DFT results

Crystal; Symmetry; Method; Lowest optical phonon at the zone centre (negative if imaginary) [cm⁻¹]
VFeSb; F-43m; MACE-MPA-0+D3(BJ) (machine-learned potential); 198.8
ScInO3 (scandium indium oxide); Cm, monoclinic; SevenNet-l3i5 (machine-learned potential); 60.37